When Hg₂PbSn (Cmmm, no. 65) is calculated with PBEsol (remark: doubtful: the cell and its end members may not have kept one structure), the energy of mixing from Pb3Sn and Hg3Sn in the C2/m structure is 3.098 meV/atom.